DFT results

TiAl7 (space group Fm-3m) by PET-OMat-S (machine-learned potential) → VRH shear modulus G 40.85 GPa, modulus of elasticity (Hill average) 106.8 GPa, C11 140.4 GPa, C12 67.90 GPa, C44 44.25 GPa, VRH Poisson's ratio 0.307
Au3K3P2 (space group R-3m) by PBEsol → VRH shear modulus G 9.86 GPa, modulus of elasticity (Hill average) 26.39 GPa, C11 39.88 GPa, C12 13.51 GPa, C13 22.07 GPa
LaSrBa10 (space group I4/mmm) by MACE-MPA-0 (machine-learned potential) → VRH shear modulus G 5.55 GPa, modulus of elasticity (Hill average) 14.59 GPa, C11 23.26 GPa, C12 4.60 GPa, C13 11.66 GPa, C33 15.24 GPa
Al4NbY (space group F-43m) by HSE06 → VRH shear modulus G 83.80 GPa, modulus of elasticity (Hill average) 201.6 GPa, C11 232.4 GPa, C12 53.42 GPa, C44 80.20 GPa, VRH Poisson's ratio 0.203
ZrOTe (space group P4/nmm) by PET-OMAD-S (machine-learned potential) → VRH shear modulus G 25.27 GPa, modulus of elasticity (Hill average) 65.09 GPa, C11 190.0 GPa, C12 71.67 GPa, C13 16.48 GPa, C33 35.58 GPa
CoIr2Ru2 (space group Immm) by PET-OMat-S (machine-learned potential) → VRH shear modulus G 178.7 GPa, modulus of elasticity (Hill average) 441.3 GPa, VRH Poisson's ratio 0.235, speed of sound (longitudinal, polycrystalline) 5.699 km s⁻¹, transverse sound velocity vt of the polycrystalline aggregate 3.356 km s⁻¹, θD from elastic constants 464.9 K
W5MoNb6 (space group Imm2) by PET-MAD-S 1.6 (machine-learned potential) → VRH shear modulus G 61.45 GPa, modulus of elasticity (Hill average) 164.3 GPa, highest Gamma-point phonon wavenumber of the calculated cell 211.1 cm^-1, E_mix (ref. NbW and NbMo, both Fd-3m) 0.786 meV per atom, VRH Poisson's ratio 0.337, speed of sound (longitudinal, polycrystalline) 4.409 km s⁻¹
VReP2 (space group P-3m1) by PET-OMat-S (machine-learned potential) → VRH shear modulus G 112.4 GPa, modulus of elasticity (Hill average) 277.1 GPa, C11 237.4 GPa, C12 81.83 GPa, C13 170.6 GPa, C33 361.6 GPa
Al6GaAs5P2 (space group R3m) by PET-MAD-S 1.6 (machine-learned potential) → VRH shear modulus G 41.67 GPa, modulus of elasticity (Hill average) 104.5 GPa, C11 134.8 GPa, C12 43.13 GPa, C13 34.19 GPa, C33 144.5 GPa
InLiCs2I4 (space group P2/m) by PET-OMat-S+D3(BJ) (machine-learned potential) → VRH shear modulus G 5.54 GPa, modulus of elasticity (Hill average) 14.66 GPa, VRH Poisson's ratio 0.323, speed of sound (longitudinal, polycrystalline) 2.239 km s⁻¹, transverse sound velocity vt of the polycrystalline aggregate 1.145 km s⁻¹, θD from elastic constants 108.2 K
ordered Sc0.8Al0.2N (space group I4/m) by PBEsol → VRH shear modulus G 161.7 GPa, modulus of elasticity (Hill average) 388.7 GPa, C11 422.2 GPa, C12 119.7 GPa, C13 116.7 GPa
GaZn2Ag4Mg (space group P4/mmm) by MACE-MPA-0 (machine-learned potential) (remark: doubtful: it relaxed to a cell whose proportions differ from the given one's by over 8%) → VRH shear modulus G 16.48 GPa, modulus of elasticity (Hill average) 46.07 GPa, C11 113.1 GPa, C12 39.27 GPa, C13 73.05 GPa, C33 80.28 GPa